Computed values

## Nb3W2Mo4 (P-3m1)
vdW-DF3-opt2 results
energy of formation: -0.10 eV per atom

## Y2Rh3Ge (R-3m, rhombohedral)
G0W0 from r2SCAN results
lifetime of electrons at 2 eV by G0W0: 8.9 fs
inelastic mean free path of electrons at 2 eV by G0W0: 2.2 nm
inelastic mean free path of electrons at 5 eV by G0W0: 0.7 nm
lifetime of holes at 2 eV by G0W0: 5.6 fs
inelastic mean free path of holes at 2 eV by G0W0: 1.8 nm

## Pu2AlSi2 (Immm, orthorhombic)
r2SCAN, with independent particles results
film's extinction coefficient k at 248 nm: 2.43
film's refractive index n at 248 nm: 2.19

## Y3FeO6 (R-3, rhombohedral)
r2SCAN+U results
largest atomic moment: 4.07 μB
magnetisation: 0.00 T
lead of parallel spins over the best other order: -3.5 meV per magnetic atom

## Ho2ZnSb4 (P-4m2)
r2SCAN results
density: 8.04 g/cm³
energy above competing phases: 59 meV/atom
states at Fermi level: 0.31 per eV per atom

## Ga5As3Te3 (Pmm2, orthorhombic), temperature: 300
Boltzmann equation in the hybrid HSE06 results
remark: k-mesh untested
mean lattice thermal conductivity at 300 K by the Boltzmann equation in HSE06: 5.64 W/(m K)
lattice thermal conductivity in its worst direction at 300 K by the Boltzmann equation in HSE06: 3.30 W/(m K)
ratio of the best direction's lattice thermal conductivity to the worst's at 300 K by the Boltzmann equation in HSE06: 2.97

## 1T-ZrS2 (P-3m1)
r2SCAN+rVV10 results
volume: 22.9 Å³ per atom

## BaY2PdO5 (P4/mbm, tetragonal)
an optimally tuned hybrid (PBE-based) results
tuned share of exact exchange at short range: 24.5 %
spread of the Wannier function that it's tuned on: 1.52 Å²

## monoclinic ZrMo2O8 (C2/c, monoclinic)
HSE06 results
electronic permittivity: 4.16
lowest optical vibration at Γ: 66 cm⁻¹
highest vibration at Γ, with the longitudinal shift: 1073 cm⁻¹

## CaPdSn2 (Cmcm, orthorhombic)
the bands' velocities (r2SCAN, with PBEsol's spin-orbit correction) results
plasma energy in r2SCAN: 4.65 eV

## Ti2GeH (I4/mcm, tetragonal)
r2SCAN results
bulk modulus: 149 GPa

## CuInSeS (I212121), temperature: 300
HSE06 results
lattice thermal conductivity in its best direction at 300 K by the Boltzmann equation in HSE06: 5.91 W/(m K)
mean lattice thermal conductivity with one isotope of each element at 300 K by the Boltzmann equation in HSE06: 5.77 W/(m K)
share of the heat-carrying phonons' scattering that is by four-phonon collisions at 300 K by the Boltzmann equation in HSE06: 16.6 %
free path beyond which half of the heat is carried at 300 K by the Boltzmann equation in HSE06: 211.0 nm
lattice thermal conductivity along a at 300 K by the Boltzmann equation in HSE06: 5.91 W/(m K)
lattice thermal conductivity along b at 300 K by the Boltzmann equation in HSE06: 5.58 W/(m K)